Simulation summary

Calculations on an In2S3 monolayer (α-In2Se3 prototype) (at +1% biaxial strain, uniform polarization reversal at fixed lattice) with DFT-r2SCAN (remark: not checked against measurements) yield a switching barrier of 52.15 meV per 5-atom cell. With HSE06 on r2SCAN+rVV10 geometries, we obtain for a Ga2Se3 monolayer (α-In2Se3 prototype) (at -2% biaxial strain, uniform polarization reversal at fixed lattice) (remark: not checked against measurements; not at this method's own saddle) a switching barrier of 56.47 meV per 5-atom cell.